amorphous InGaZnO4 of low density (5.53 g/cm³), In atom (neighbours O at 2.10, 2.17 and 2.28 Å; nearest metal Zn at 3.33 Å; 2.19 Å from the defect) with the most spin in its sphere at an O vacancy holding one H (charge 0; as H on metal; the missing O was bonded to 2 In and 1 Zn; nearest metals Zn at 1.9 Å, In at 2.2 Å, In at 2.2 Å, In at 3.2 Å and Zn at 3.2 Å) by HSE06 on r²SCAN geometries (remark: not checked against measurements; a learned potential made the glass; it may ionize in a larger cell; this method's Ga and In couplings were 30 to 70% too small in two measured radicals; the isotropic part lacks core polarization; this form is never the stable one in HSE06) => isotropic part of the ¹¹⁵In hyperfine tensor 8928 MHz, smallest-magnitude eigenvalue of the In-115 hyperfine matrix 8848 MHz, ¹¹⁵In HFCC (intermediate-magnitude principal component) 8853 MHz, principal value of A(¹¹⁵In) with the largest magnitude 9082 MHz
amorphous oxide of In and Ga in the atomic ratio 1:2, In atom (neighbours O at 2.07, 2.14, 2.18, 2.20, 2.32 and 2.52 Å; nearest metal Ga at 3.00 Å; 4.19 Å from the defect) at an O vacancy (charge +1; the missing O was bonded to 1 In and 3 Ga; nearest metals In at 2.0 Å, Ga at 2.1 Å, Ga at 2.2 Å, Ga at 2.4 Å and Ga at 3.1 Å) by DFT-r2SCAN (remark: not checked against measurements; a learned potential made the glass; this method's Ga and In couplings were 30 to 70% too small in two measured radicals; the isotropic part lacks core polarization; this form is never the stable one in HSE06) => isotropic part of the ¹¹⁵In hyperfine tensor 116 MHz, smallest-magnitude eigenvalue of the In-115 hyperfine matrix 114 MHz, ¹¹⁵In HFCC (intermediate-magnitude principal component) 114 MHz, principal value of A(¹¹⁵In) with the largest magnitude 121 MHz
amorphous oxide of In and Zn in the atomic ratio 1:3, In atom (neighbours O at 2.12, 2.12, 2.15 and 2.36 Å; nearest metal Zn at 2.91 Å; 1.93 Å from the defect) with the most spin in its sphere at an O vacancy (charge +1; the missing O was bonded to 1 In and 3 Zn; nearest metals In at 1.9 Å, Zn at 2.0 Å, Zn at 2.1 Å, Zn at 2.3 Å and Zn at 3.4 Å) by HSE06 on r²SCAN geometries (remark: not checked against measurements; a learned potential made the glass; it may ionize in a larger cell; this method's Ga and In couplings were 30 to 70% too small in two measured radicals; the isotropic part lacks core polarization; this form is never the stable one in HSE06) => isotropic part of the ¹¹⁵In hyperfine tensor 3441 MHz, smallest-magnitude eigenvalue of the In-115 hyperfine matrix 3358 MHz, ¹¹⁵In HFCC (intermediate-magnitude principal component) 3362 MHz, principal value of A(¹¹⁵In) with the largest magnitude 3603 MHz
amorphous InGaZnO_x (In/Ga/Zn molar ratio 3/1/1), metal with the most spin at an O vacancy (charge +1) by DFT-r2SCAN (remark: not checked against measurements; a learned potential made the glass; this method's Ga and In couplings were 30 to 70% too small in two measured radicals; the isotropic part lacks core polarization; such forms are almost never the stable ones; some sites may ionize in a larger cell; some sites aren't minima in HSE06) => isotropic ¹¹⁵In hyperfine coupling (mean over 16 sites where that is In) 2424 MHz, minimum isotropic ¹¹⁵In hyperfine coupling constant among 16 sites where that atom is In 1172 MHz, A_iso(¹¹⁵In) (max. of 16 sites where that metal is In) 6395 MHz, scatter (1σ) of the isotropic ¹¹⁵In hyperfine coupling (over 16 sites where that is In) 1302 MHz, isotropic ¹¹⁵In hyperfine coupling (mean over the 12 sites where it's bonded to 4 O) 2352 MHz, isotropic ¹¹⁵In hyperfine coupling (mean over the 3 sites where it's bonded to 5 O) 1391 MHz